compound  space group  system  method  result
Sc4P3Se  Pm-3m  constrained to the Sc4As3Se lattice  LDA  density of electronic states g(E) within roughly 0.2 eV on either side of the Fermi level 0.219 states/eV per atom
Ru4AlGe3  Im-3m  -  r2SCAN  theoretical density 10.02 g/cm3; nearest-neighbor distance averaged over all atoms 2.595 Å; unit-cell edge length a 5.992 Å; mean interatomic distance between aluminum and its 8 nearest neighbouring atoms 2.595 Å; mean interatomic distance between germanium and its 8 nearest neighbouring atoms 2.595 Å